rev-vdW-DF2 run on α-cristobalite SiO₂(101) surface with 4.9 single silanol groups per nm², band of the O-H stretch of hydrogen-bonded OH bonded to Si (the higher in wavenumber of 2 such; one mode per cell) at the reacting site after the step O-SiMe3* + SiH2(NEt2)2 → O-SiH2(NEt2)* + SiMe3(NEt2) (earlier: SiMe3(NMe2) binds at O-H and loses NMe2 as HNMe2), 1.6 nm² surface cell (remark: not checked against measurements; the product may have lower forms) finished: infrared intensity (per cell, field normal to the surface) = 19 km/mol